{"formula": "Ca4Ni3(CN)2C", "sg": "C2/m", "xc": "r2SCAN meta-GGA", "L* value": 67, "a* coordinate in CIELAB color space": 5, "b*": 2, "chroma in the CIE L*a*b* colour space": 5}
{"formula": "FeNiPd4", "sg": "Cmmm", "xc": "r2SCAN meta-GGA", "L* value": 87, "a* coordinate in CIELAB color space": -1, "b*": 3, "chroma in the CIE L*a*b* colour space": 4}
{"formula": "Sr6RhPt2", "sg": "P-31m, trigonal", "xc": "r2SCAN meta-GGA", "L* value": 72, "a* coordinate in CIELAB color space": 2, "b*": 12, "chroma in the CIE L*a*b* colour space": 12}
{"formula": "TaNb5C6", "sg": "C2/m, monoclinic", "xc": "r2SCAN meta-GGA", "L* value": 72, "a* coordinate in CIELAB color space": 3, "b*": 13, "chroma in the CIE L*a*b* colour space": 13}
{"formula": "Nb3Te4", "sg": "P6_3/m, hexagonal", "xc": "r²SCAN+rVV10", "L* value": 71, "a* coordinate in CIELAB color space": 5, "b*": 4, "chroma in the CIE L*a*b* colour space": 6}
{"formula": "Sn3As", "sg": "Pmm2, orthorhombic", "xc": "r²SCAN+rVV10", "L* value": 89, "a* coordinate in CIELAB color space": 0.00, "b*": 0.00, "chroma in the CIE L*a*b* colour space": 0.00}
{"formula": "Nb3In", "sg": "Cmcm, orthorhombic", "xc": "r2SCAN meta-GGA", "L* value": 79, "a* coordinate in CIELAB color space": 2, "b*": 2, "chroma in the CIE L*a*b* colour space": 3}
{"formula": "YMgCuGa", "sg": "F-43m, cubic", "xc": "r2SCAN meta-GGA", "L* value": 74, "a* coordinate in CIELAB color space": 3, "b*": -7, "chroma in the CIE L*a*b* colour space": 8}
{"formula": "V3Ru4Ga", "sg": "Pmmm", "xc": "r2SCAN meta-GGA", "L* value": 83, "a* coordinate in CIELAB color space": -1, "b*": 0.00, "chroma in the CIE L*a*b* colour space": 1}
{"formula": "marcasite-type chromium diantimonide", "xc": "r2SCAN meta-GGA", "L* value": 78, "a* coordinate in CIELAB color space": 2, "b*": -1, "chroma in the CIE L*a*b* colour space": 2}
{"formula": "Ta5Ge3B", "sg": "P63/mcm", "xc": "r2SCAN meta-GGA", "L* value": 78, "a* coordinate in CIELAB color space": 0.00, "b*": 4, "chroma in the CIE L*a*b* colour space": 4}
{"formula": "Pd2PtBi", "sg": "P4/mmm", "xc": "r2SCAN meta-GGA", "L* value": 85, "a* coordinate in CIELAB color space": -2, "b*": 2, "chroma in the CIE L*a*b* colour space": 3}
{"formula": "ScRuIn5", "sg": "P4/mmm, tetragonal", "xc": "r2SCAN meta-GGA", "L* value": 77, "a* coordinate in CIELAB color space": 2, "b*": -3, "chroma in the CIE L*a*b* colour space": 4}
{"formula": "Ca2RhCu", "sg": "P21/m", "xc": "r2SCAN meta-GGA", "L* value": 75, "a* coordinate in CIELAB color space": 0.00, "b*": 2, "chroma in the CIE L*a*b* colour space": 2}
{"formula": "MgZr2TiN", "sg": "P4/mmm, tetragonal", "xc": "r2SCAN meta-GGA", "L* value": 76, "a* coordinate in CIELAB color space": -1, "b*": -1, "chroma in the CIE L*a*b* colour space": 1}
{"formula": "Mg2Pd6Te", "sg": "P-62m, hexagonal", "xc": "r2SCAN meta-GGA", "L* value": 83, "a* coordinate in CIELAB color space": -1, "b*": 12, "chroma in the CIE L*a*b* colour space": 12}
{"formula": "Y2Ni3GaGe4", "sg": "P-4m2, tetragonal", "xc": "r2SCAN meta-GGA", "L* value": 76, "a* coordinate in CIELAB color space": 0.00, "b*": 3, "chroma in the CIE L*a*b* colour space": 3}
{"formula": "La2ScAg", "sg": "Imm2, orthorhombic", "xc": "r2SCAN meta-GGA", "L* value": 83, "a* coordinate in CIELAB color space": 1, "b*": 0.00, "chroma in the CIE L*a*b* colour space": 1}
{"formula": "Te3Se", "sg": "C2/m, monoclinic", "xc": "r²SCAN+rVV10", "L* value": 97, "a* coordinate in CIELAB color space": 0.00, "b*": 0.00, "chroma in the CIE L*a*b* colour space": 0.00}
{"formula": "Y8P4S3", "sg": "C2/m, monoclinic", "xc": "r2SCAN meta-GGA", "L* value": 52, "a* coordinate in CIELAB color space": 6, "b*": -8, "chroma in the CIE L*a*b* colour space": 10}
{"formula": "Sr2La4Bi3O2", "sg": "I4/mmm", "xc": "r²SCAN+rVV10", "L* value": 63, "a* coordinate in CIELAB color space": -4, "b*": -9, "chroma in the CIE L*a*b* colour space": 10}
{"formula": "Hf2NbVGe2", "sg": "Immm", "xc": "r2SCAN meta-GGA", "L* value": 78, "a* coordinate in CIELAB color space": 0.00, "b*": 4, "chroma in the CIE L*a*b* colour space": 4}
{"formula": "Hf2Ga2Al", "sg": "Fdd2", "xc": "r2SCAN meta-GGA", "L* value": 76, "a* coordinate in CIELAB color space": 0.00, "b*": 3, "chroma in the CIE L*a*b* colour space": 3}
{"formula": "Nb6RhIr", "sg": "Pm-3, cubic", "xc": "r2SCAN meta-GGA", "L* value": 85, "a* coordinate in CIELAB color space": -2, "b*": 2, "chroma in the CIE L*a*b* colour space": 3}
{"formula": "TaPt6Cu", "sg": "P4/mmm", "xc": "r2SCAN meta-GGA", "L* value": 84, "a* coordinate in CIELAB color space": -3, "b*": -1, "chroma in the CIE L*a*b* colour space": 3}
{"formula": "Ca2Pt4AuGe3", "sg": "P-4m2, tetragonal", "xc": "r2SCAN meta-GGA", "L* value": 79, "a* coordinate in CIELAB color space": 4, "b*": 11, "chroma in the CIE L*a*b* colour space": 12}
{"formula": "Sr2Pd4Sb3As", "sg": "P-4m2", "xc": "r2SCAN meta-GGA", "L* value": 78, "a* coordinate in CIELAB color space": 0.00, "b*": 34, "chroma in the CIE L*a*b* colour space": 34}
{"formula": "WMo", "sg": "Cm", "xc": "r2SCAN meta-GGA", "L* value": 80, "a* coordinate in CIELAB color space": 1, "b*": 1, "chroma in the CIE L*a*b* colour space": 1}
{"formula": "Mn4AuAlC2", "sg": "P-6m2", "xc": "r2SCAN meta-GGA", "L* value": 77, "a* coordinate in CIELAB color space": 2, "b*": 4, "chroma in the CIE L*a*b* colour space": 4}
{"formula": "PtCu5Au4", "sg": "P4/mmm, tetragonal", "xc": "r2SCAN meta-GGA", "L* value": 83, "a* coordinate in CIELAB color space": -1, "b*": 7, "chroma in the CIE L*a*b* colour space": 7}
{"formula": "Mg2Rh4AlSi", "sg": "P4/mmm", "xc": "r2SCAN meta-GGA", "L* value": 77, "a* coordinate in CIELAB color space": 0.00, "b*": 2, "chroma in the CIE L*a*b* colour space": 2}
{"formula": "LaMgRhGe2", "sg": "I-4m2, tetragonal", "xc": "r2SCAN meta-GGA", "L* value": 75, "a* coordinate in CIELAB color space": -2, "b*": 3, "chroma in the CIE L*a*b* colour space": 3}